| crystal | system | functional | remark | result |
|---|---|---|---|---|
| (101) surface of α-cristobalite SiO₂ with 4.9 Q³ silanols/nm² | band of the symmetric C-H stretch of CH3 bonded to Si (3 modes per cell) at the reacting site before the step O-SiMe3* + MgCp2 → O-Mg(C5H5)* + Si(C5H5)Me3 (earlier: SiMe3(NMe2) binds at O-H and loses NMe2 as HNMe2), computational cell 1.6 nm² in area | PBEsol | not checked against measurements; rough, from few k-points | integrated IR absorption intensity per cell, summed over both in-plane polarisations 6.9 km/mol |
| AlN(101̄0) with 1 ML NH₂ atop surface Al and 1 ML H atop surface N (one per site) | band of the symmetric Si-C stretch of CH3 bonded to Si (mixed with the Al-N stretch of NH bonded to Al and Si; Si-N stretch of NH bonded to Al and Si; the lower in wavenumber of 2 such; one mode per cell) at the reacting site after the step N-H* + SiMe3(NMe2) → N-SiMe3* + HNMe2, computational cell 0.9 nm² in area | rev-vdW-DF2 | not checked against measurements; the product may have lower forms; less sure, as it couples to atoms that were held | IR intensity per cell from the dynamic dipole normal to the surface 2.9 km/mol |